{"compound": "Y2AuPd3", "space_group": "P4mm", "method": "SevenNet-0 (machine-learned potential)", "elastic stiffness coefficient c44 [GPa]": 19.38, "Poisson's ratio (Hill)": 0.403, "longitudinal wave speed c_L in a polycrystal [km/s]": 3.650, "speed of sound (shear waves, polycrystal) [km/s]": 1.469, "Θ_D (elastic) [K]": 182.6}
{"compound": "VZnCd2", "space_group": "P4/mmm", "method": "MACE-MPA-0 (machine-learned potential)", "elastic stiffness coefficient c44 [GPa]": 45.18, "maximum phonon frequency at Γ (simulation cell) [1/cm]": 190.7, "Poisson's ratio (Hill)": 0.304, "longitudinal wave speed c_L in a polycrystal [km/s]": 3.857, "speed of sound (shear waves, polycrystal) [km/s]": 2.046, "Θ_D (elastic) [K]": 260.4}